Simulation summary

| crystal | symmetry | system | method | remark | result |
|---|---|---|---|---|---|
| Pd₂PuSi₂ | #139 | (110)-plane biaxial strain: +1.6% | PET-OMat-S (machine-learned potential) | - | strain energy 5.610 meV per atom; mean in-plane normal stress in the tension-positive convention 3.275 GPa |
| WVTa₄ | #12 | [010]–[001] shear strain: +1.5% | PET-OMAD-S (machine-learned potential) | - | strain energy 0.364 meV per atom; σ_shear 0.460 GPa |
| Pt2Sn3 | P21/m | +1.5% biaxial strain in the (010) plane | r2SCAN | doubtful | strain energy 2.726 meV per atom |
| B1 rubidium fluoride | - | +1% axial strain in the [001] direction | PBEsol | - | strain energy 0.214 meV per atom; σ_uniaxial (tensile > 0) 0.525 GPa |